First-principles data

1. La2YLu3O9 [P3m1], S substituting for O (site 7 of 9), 2.78% S: rev-vdW-DF2 theoretical largest gap near EF 3.363 eV, theoretical HOMO-LUMO energy gap ΔEHL 3.363 eV
2. PtZrSi [Pnma], As at the Si position (As_{Si}), 1 in 8: optPBE-vdW substitution energy E_sub 0.57 eV
3. SnMn3 [P63/mmc], Lu at the Sn position (Lu_{Sn}), 1 in 6: r2SCAN (remark: doubtful: the cell isn't fully relaxed) electronic DOS in a window of about ±0.4 eV centered on the Fermi energy 0.713 states/eV per atom, spin polarization near the Fermi level -43.78 %, total spin moment per cell 64.98 Bohr magnetons, max. atomic spin moment ms 3.732 Bohr magnetons
4. Ti4BN2 [Cmcm], neutral B monovacancy (V_{B}), 42-atom cell: r2SCAN electronic DOS in a window of about ±0.4 eV centered on the Fermi energy 0.461 states/eV per atom
5. CuRb5Sb2 [R-3m]: r2SCAN hole effective mass mh* harmonically averaged over directions 1.285 m0
6. anatase (TiO2), neutral Ti monovacancy (V_{Ti}), 30-atom cell: r2SCAN theoretical largest gap near EF 1.669 eV, theoretical HOMO-LUMO energy gap ΔEHL 0.000 eV; vs expt.: undoped TiO2 (anatase, I41/amd): band gap = 3.23 eV
7. Ti4NO [I41md], (110) surface plane, 12.3 Å film: r2SCAN electronic DOS in a window of about ±0.2 eV centered on the Fermi energy 0.992 states/eV per atom
8. WTi2SiC4 [P3m1], (11-20) surface, 8.1 Å film: SOGGA work function φ 4.00 eV
9. NbWS2Te2, neutral W vacancy in a sheet, 36-atom cell: SOGGA electronic DOS in a window of about ±0.4 eV centered on the Fermi energy 0.457 states/eV per atom
10. LaAt3, Br at the At position (Br_{At}) (2-fold site) in a sheet, 1 in 24: r2SCAN E_vac − E_VBM 5.78 eV
11. PtCo5Fe2 [R3m]: r2SCAN enthalpy of formation 0.01 eV/atom
12. Rh2Zn [I4/mmm], In substituting for Zn, 1 in 9: LDA electronic DOS in a window of about ±0.4 eV centered on the Fermi energy 1.146 states/eV per atom